When AgSTl [Pnma] is calculated with r2SCAN + SOC (remark: The undoped crystal's own electrons and holes change the coefficient by 10 μV/K or more up to 10¹⁸ per cm³ at 600 K and up to 10¹⁹ at 900 K, and the second set's often at heavier doping and lower temperature too. Those values, of which some even have their sign reversed, hang on the gap, and on giving electrons and holes the same relaxation time. r2SCAN usually makes a gap too narrow. HSE06 gives these bands a gap of 0.98 eV), the number density of carriers of each sign without doping at 300 K is 3.8e+14 cm^-3, the number density of carriers of each sign without doping at 600 K is 2.3e+17 cm^-3 and the number density of carriers of each sign without doping at 900 K is 2.6e+18 cm^-3.

We ran r2SCAN on ordered Cd₀.₅Zn₀.₅S [Pmn2₁] (remark: signs depend on the cell's orientation) and found that its piezoelectric stress coefficient e15 is 0.14 C/m², its piezoelectric stress coefficient e24 is 0.16 C/m², its piezoelectric stress coefficient e31 is 0.18 C/m², its piezoelectric stress coefficient e32 is 0.21 C/m² and its piezoelectric stress coefficient e33 is -0.41 C/m².

We ran r2SCAN on BaLa2CoS5 [I4/mcm] (at 600 K) and found that its upper cut-off frequency enclosing 50% of the integrated spectral thermal conductivity κ(ω) is 40 cm^-1 and its upper cut-off frequency enclosing 90% of the integrated spectral thermal conductivity κ(ω) is 136 cm^-1.

We ran r2SCAN on Cd₂IP₃ [C2/c] (remark: without LO-TO splitting) and found that its highest-frequency Γ mode without LO–TO splitting is 461 cm^-1.

When holes in CaMgGe [Pnma] is calculated with r2SCAN + SOC (remark: The undoped crystal's own electrons and holes change the coefficient by 10 μV/K or more up to 10¹⁸ per cm³ at 300 K, up to 10¹⁹ at 600 K and up to 10²⁰ at 900 K, and the second set's often at heavier doping and lower temperature too. Those values, of which some even have their sign reversed, hang on the gap, and on giving electrons and holes the same relaxation time. r2SCAN usually makes a gap too narrow. HSE06 gives these bands a gap of 0.27 eV), the peak τ-scaled power factor σS²/τ at 300 K under the constraint abs(S) ≥ 100 μV K⁻¹ is 2.8 ×10¹⁰ W/(m K² s), the peak τ-scaled power factor σS²/τ at 600 K under the constraint abs(S) ≥ 100 μV K⁻¹ is 14 ×10¹⁰ W/(m K² s) and the peak τ-scaled power factor σS²/τ at 900 K under the constraint abs(S) ≥ 100 μV K⁻¹ is 32 ×10¹⁰ W/(m K² s).

When p-type conduction in AsSb₂Se₂ [C2/m] is calculated with HSE06 + SOC, the Seebeck coefficient (1e+18 cm⁻³ doping, 900 K) is -79 uV/K, the Seebeck coefficient (1e+19 cm⁻³ doping, 900 K) is 104 uV/K, the Seebeck coefficient (1e+20 cm⁻³ doping, 900 K) is 179 uV/K and the Seebeck coefficient (1e+21 cm⁻³ doping, 900 K) is 79 uV/K.

When MnP₄ (manganese tetraphosphide) [Cc] is calculated with r2SCAN, the highest polar LO phonon frequency is 537 cm^-1.

When Au₂BaP₄ [Fddd] is calculated with HSE06 + SOC, the ratio of a-axis electrical conductivity to relaxation time at 600 K without doping is 0.017 ×10¹⁸ per Ω m s, the ratio of a-axis electrical conductivity to relaxation time at 900 K without doping is 0.34 ×10¹⁸ per Ω m s, the ratio of b-axis electrical conductivity to relaxation time at 600 K without doping is 0.013 ×10¹⁸ per Ω m s, the ratio of b-axis electrical conductivity to relaxation time at 900 K without doping is 0.25 ×10¹⁸ per Ω m s, the ratio of c-axis electrical conductivity to relaxation time at 600 K without doping is 0.0024 ×10¹⁸ per Ω m s and the ratio of c-axis electrical conductivity to relaxation time at 900 K without doping is 0.042 ×10¹⁸ per Ω m s.

We ran r2SCAN on ordered In₀.₅Ga₁.₅O₃ [Cm] (remark: signs depend on the cell's orientation) and found that its piezoelectric stress coefficient e11 is -1.20 C/m², its piezoelectric stress coefficient e12 is -2.45 C/m², its piezoelectric stress coefficient e13 is -0.81 C/m², its piezoelectric stress coefficient e15 is 0.08 C/m², its piezoelectric stress coefficient e24 is 1.21 C/m² and its piezoelectric stress coefficient e26 is 0.00 C/m².

We ran r2SCAN+rVV10 on GaLaSe₂ [Cm] (temperature: 600 K) and found that its upper cut-off frequency enclosing 50% of the integrated spectral thermal conductivity κ(ω) is 41 cm^-1 and its upper cut-off frequency enclosing 90% of the integrated spectral thermal conductivity κ(ω) is 103 cm^-1.

We ran r2SCAN on Y5SbP4 [R-3m] and found that its electron-phonon coupling strength is 0.16, its relative contribution of the three lowest phonon branches to λ is 22 %, its superconducting transition temperature is 0.00 K, its superconducting Tc from anisotropic theory is 0.00 K, its phonon-enhanced Sommerfeld coefficient is 3.9 mJ/(K² mol of formula units) and its sum of the spin-up and spin-down DOS at the Fermi energy is 0.14 per eV per atom.

We ran r2SCAN on B₅BaKO₉ [P2₁/c] (temperature: 600 K) and found that its percentage ratio of third-order to harmonic forces under classical thermal sampling is 18, its percent 4-phonon contribution to τ⁻¹ of heat-carrying phonons is 28 and its percentage contribution of tunneling to thermal conductivity is 52.